First-principles data

formula & method & remark & log10 of the doping limit per cubic centimeter \\
\hline
MoS2, doped with 10^20.7 cm⁻³ Ta and 10^17.8 cm⁻³ F, grown at 600 °C with anion share 1 and 10^−4 bar of hydrogen, annealed at 600 °C & VASP (PBEsol with hybrid band edges) & hydrogen from H2 or its compound with the anion, whichever gives it the lower chemical potential; in holes, at the solubility limit & 14.18 \\
crystal of BP grown at anion share 0.6 and a temperature of 1100 °C, with beryllium doping of 10^20.37 per cm³ & VASP (PBEsol) & in holes, at the solubility limit & 19.40 \\